Calculated properties

formula	symmetry	functional	result
YNbV5Sn6	Cmm2	PET-OMAD-S (machine-learned potential)	Voigt–Reuss–Hill shear modulus 80.55 GPa; aggregate Young's modulus Y (VRH) 198.5 GPa; largest normal-mode wavenumber at the simulation cell's Brillouin-zone center 293.4 cm^-1; energy relative to the composition-weighted average of YNb6Sn6 and YV6Sn6 in their P6/mmm forms 9.728 meV per atom; Voigt-Reuss-Hill Poisson ratio ν_VRH 0.232; speed of sound (longitudinal, polycrystalline) 5.389 km/s
AlCu5	P2/m	EAM (force field)	Voigt–Reuss–Hill shear modulus 52.79 GPa; aggregate Young's modulus Y (VRH) 141.3 GPa
Ti2ScLuO7	C2	SevenNet-l3i5 (machine-learned potential)	Voigt–Reuss–Hill shear modulus 44.35 GPa; aggregate Young's modulus Y (VRH) 119.6 GPa; Voigt-Reuss-Hill Poisson ratio ν_VRH 0.348
WGeSi	I4mm	PET-OMat-S (machine-learned potential)	Voigt–Reuss–Hill shear modulus 139.0 GPa; aggregate Young's modulus Y (VRH) 335.1 GPa; C11 328.0 GPa; C12 137.4 GPa; C13 91.40 GPa; C33 410.2 GPa